Computed values

| Compound | Case | Theory | Remark | Result |
|---|---|---|---|---|
| Si(100)(2×1) saturated with one OH/H pair per dimer (all OH on one side of the row) | inhibitor layer of butanethiol (bound by BuSH + OH* → C4H9S* + H2O), 1.18 nm² periodic slab model | HSE06-D3(BJ)//r²SCAN+rVV10 | r2SCAN+rVV10 missed its lab check on layers' densities and losses; this layer may not form | reaction energy per added molecule from 0 to 0.8 per nm² -0.40 eV; reaction energy per added molecule from 0.8 to 1.7 per nm² -0.41 eV; reaction energy per added molecule from 1.7 to 2.5 per nm² -0.30 eV; reaction energy per added molecule from 2.5 to 3.4 per nm² -0.27 eV |
| gaseous GeMe2(iPr) | name: isopropyldimethylgermanium | ωB97M-V//ωB97X-D3(BJ) | - | positive-ion energy change on relaxing from the neutral's geometry -0.94 eV; energy of the relaxed anion relative to the anion at the neutral geometry -0.70 eV |
| O adsorbed on clean diamond C(100)-2×1 with unbuckled dimers, 4.0 atoms/nm² | reaction H2O(g) → O(surface) + H2(g), in-plane supercell area: 1.01 nm2 | RPBE//r²SCAN+rVV10 | r2SCAN+rVV10 missed its lab check on metals; a rebuilt layer, which a real surface needn't reach; its electronic state is in doubt; r2SCAN+rVV10's magnetism here may be an artefact | mean energy of reaction for building up this coverage from zero -0.20 eV |
| an isolated pair of neutral Cs and Bi atoms | lowest electronic state found, head-on collision, by centre-of-mass energy | scalar-relativistic r²SCAN | not checked against measurements; lacks spin-orbit coupling, which matters here | distance of closest approach r0 at E = 1 eV 2.592 Å; distance of closest approach r0 at E = 3 eV 2.324 Å; distance of closest approach r0 at E = 10 eV 2.012 Å; distance of closest approach r0 at E = 30 eV 1.705 Å; distance of closest approach r0 at E = 100 eV 1.360 Å |